{"compound": "Cd2Zn6SeS5Te2", "space_group": "#35", "system": "-1% (001) biaxial strain", "method": "PBE+D3", "electron band mass [m0]": 0.12}
{"compound": "ordered Ge0.3Si0.7", "space_group": "#44", "system": "biaxially strained by +1.6% in the (001) plane, cell otherwise fixed", "method": "GFN1-xTB (tight binding)", "remark": "doubtful: the gap is so narrow that the bands may be inverted", "electron band mass [m0]": 0.25}